First-principles data

According to RPBE, a Si dangling bond (back-bonded to two Ge and one O) near the HfO2/SiO2/Si0.75Ge0.25(001) interface with Si0.75Ge0.25 strained to Si (0.4 Å into the Si0.75Ge0.25 from interface 4, the lower (001) face of Si0.75Ge0.25 against SiO2, total charge 0, reaction: Si-H + NH3 → Si-NH2 + H2) (remark: one path at one site in one model; the products have a lower arrangement; not checked against measurements) has an energy of the final state relative to the neutral passivated site alone and NH3 in the gas of 0.56 eV.